{"formula": "low-density amorphous InGaZnO₄ (5.24 g/cm³)", "case": "O atom (bonded to 2 In, 1 Ga and 1 Zn; 3.58 Å from the defect) at an O vacancy holding two H (charge 0; as two H on metals; the missing O was bonded to 2 Ga and 2 Zn; nearest metals Ga at 1.8 Å, Zn at 2.1 Å, Ga at 2.7 Å, Zn at 2.7 Å and Zn at 3.6 Å)", "xc": "r2SCAN", "remark": "such values missed their lab check; a learned potential made the glass; includes a lasting rearrangement of the glass", "quadrupole coupling C_Q of ¹⁷O [MHz]": 2.83, "field-gradient asymmetry η": 0.75}